DFT results

- Si(100)-(2×1)-H with singly H-terminated dimer atoms, reaction Si-H* + BCl3 → Si-BCl2* + HCl (ligand exchange on a hydrogen-ended surface), 1.18 nm² cell: transition-state theory on r²SCAN+rVV10 (remark: not checked against measurements) log10 of the rate constant of crossing the barrier in s⁻¹ (from the adsorbed state, 300 °C) 0.0, log10 of the rate constant of crossing the barrier in s⁻¹ (from the adsorbed state, 400 °C) 1.8